{"compound": "monoclinic AsIO5", "space_group": "C2/c", "system": "wavelength: 248, thickness: 2000, diameter: 80, bias: 5, gap: HSE06, bands: semilocal", "method": "AMSET (on r²SCAN's bands)", "electron drift mobility in the photodiode [cm²/(V s)]": 18.8, "hole mobility in the photodiode [cm²/(V s)]": 10.4}
{"compound": "Ti3NbC4", "space_group": "R-3m", "system": "spin-orbit: if heavy", "method": "phonons alone in r²SCAN, at 300 K", "ρph(300 K) from r2SCAN with any SOC correction [μΩ cm]": 20.79, "electronic mean free path ℓ at room temperature from r²SCAN, with any spin–orbit coupling correction included [nm]": 6.9}